Calculated properties

amorphous SiO2 with 4.1 OH/nm², reaction O-H* + Hf(OtBu)4 → O-Hf(OtBu)3* + tBuOH (Hf(OtBu)4 = tetrakis(tert-butoxo)hafnium) at a full inhibitor layer of trimethoxy(propyl)silane (bound by Si(nPr)(OMe)3 + H* → SiC5H13O2* + CH4O; 2.8 per nm²), 1.45 nm² surface unit cell, gas-phase pressure of 10 Pa | transition-state theory on ωB97M-V//r2SCAN+rVV10 (remark: not checked against measurements; from a constrained structure, not a true saddle; one patch of a glass that a learned potential made; the final products' energy is unknown; the slab has a lower form; with estimated vibrations) | log10 of the net rate per site in s⁻¹, ignoring competing reactions (150 °C): -47.5 | log10 of the net rate per site in s⁻¹, ignoring competing reactions (250 °C): -40.0 | log10 of the net rate per site in s⁻¹, ignoring competing reactions (350 °C): -34.9